Calculated properties

BEEF-vdW against the same mixture relaxed again gives MnSc2In2Al3O12 [P-6m2] (compare: mixture) an E(compound) − E(competing-phase mixture) in BEEF-vdW of 29 meV per atom.
BEEF-vdW against the same mixture relaxed again predicts that Ta5C3 [No. 8] (compare: mixture) has an E(compound) − E(competing-phase mixture) in BEEF-vdW of -4 meV per atom.
BEEF-vdW against the same mixture relaxed again gives Pt2Rh3O7 [No. 143] (compare: mixture) an E(compound) − E(competing-phase mixture) in BEEF-vdW of 110 meV per atom.
BEEF-vdW against the same mixture relaxed again gives Sc2Zr3S5 [P-6m2] (compare: mixture) an E(compound) − E(competing-phase mixture) in BEEF-vdW of 43 meV per atom.
BEEF-vdW against the same mixture relaxed again predicts that WMo2O7 [P-1] (compare: mixture) has an E(compound) − E(competing-phase mixture) in BEEF-vdW of 30 meV per atom.
BEEF-vdW against the same mixture relaxed again predicts that Sc2MoN [No. 129] (compare: mixture) has an E(compound) − E(competing-phase mixture) in BEEF-vdW of 14 meV per atom.
BEEF-vdW against the same mixture relaxed again gives Zr5O3 [No. 5] (compare: mixture) an E(compound) − E(competing-phase mixture) in BEEF-vdW of 27 meV per atom.